Computed values

Calculations on electrons in LaP5 (space group P21/m) with HSE06+SOC yield a (S²σ/τ)_max at T = 300 K of 6.4 ×10¹⁰ W/(m K² s), a (S²σ/τ)_max at T = 600 K of 19 ×10¹⁰ W/(m K² s) and a (S²σ/τ)_max at T = 900 K of 31 ×10¹⁰ W/(m K² s).

With r²SCAN+SOC, we obtain for electrons in the conduction band of Li2Nb4O11 (space group C2/m) a (S²σ/τ)_max at T = 300 K of 8.9 ×10¹⁰ W/(m K² s), a (S²σ/τ)_max at T = 600 K of 15 ×10¹⁰ W/(m K² s) and a (S²σ/τ)_max at T = 900 K of 19 ×10¹⁰ W/(m K² s).

Calculations on electrons in the conduction band of Ba3Nb2O2(PO4)4 (space group P-1) with r²SCAN+SOC (remark: The electrons are so heavy that they may hop rather than move in bands, which the calculation assumes) yield a (S²σ/τ)_max at T = 300 K of 5.9 ×10¹⁰ W/(m K² s), a (S²σ/τ)_max at T = 600 K of 4.5 ×10¹⁰ W/(m K² s) and a (S²σ/τ)_max at T = 900 K of 3.3 ×10¹⁰ W/(m K² s).

Calculations on electrons in the conduction band of Mg2Nb2O7 (space group P-1) with HSE06+SOC yield a (S²σ/τ)_max at T = 300 K of 7.2 ×10¹⁰ W/(m K² s), a (S²σ/τ)_max at T = 600 K of 8.7 ×10¹⁰ W/(m K² s) and a (S²σ/τ)_max at T = 900 K of 8.5 ×10¹⁰ W/(m K² s).

With HSE06+SOC, we obtain for mobile holes (h⁺) in yavapaiite-type BaZr(PO4)2 a (S²σ/τ)_max at T = 300 K of 15 ×10¹⁰ W/(m K² s), a (S²σ/τ)_max at T = 600 K of 25 ×10¹⁰ W/(m K² s) and a (S²σ/τ)_max at T = 900 K of 29 ×10¹⁰ W/(m K² s).

Calculations on mobile holes (h⁺) in In5As3S3 (space group Pmm2) with r²SCAN+SOC (remark: The undoped crystal's own electrons and holes change the coefficient by 10 μV/K or more up to 10¹⁸ per cm³ at 900 K, and the second set's often at heavier doping and lower temperature too. Those values hang on the gap, and on giving electrons and holes the same relaxation time. r2SCAN usually makes a gap too narrow. HSE06 gives these bands a gap of 0.98 eV) yield a (S²σ/τ)_max at T = 300 K of 6.1 ×10¹⁰ W/(m K² s), a (S²σ/τ)_max at T = 600 K of 10 ×10¹⁰ W/(m K² s) and a (S²σ/τ)_max at T = 900 K of 15 ×10¹⁰ W/(m K² s).

With HSE06+SOC, we obtain for mobile holes (h⁺) in aluminate sodalite Sr4Al6O12Se (remark: The holes are so heavy that they may hop rather than move in bands, which the calculation assumes) a (S²σ/τ)_max at T = 300 K of 2.3 ×10¹⁰ W/(m K² s), a (S²σ/τ)_max at T = 600 K of 1.3 ×10¹⁰ W/(m K² s) and a (S²σ/τ)_max at T = 900 K of 0.91 ×10¹⁰ W/(m K² s).

Calculations on mobile holes (h⁺) in Ag2HfAs2O6 (space group C2/m) with HSE06+SOC yield a (S²σ/τ)_max at T = 300 K of 4.3 ×10¹⁰ W/(m K² s), a (S²σ/τ)_max at T = 600 K of 12 ×10¹⁰ W/(m K² s) and a (S²σ/τ)_max at T = 900 K of 19 ×10¹⁰ W/(m K² s).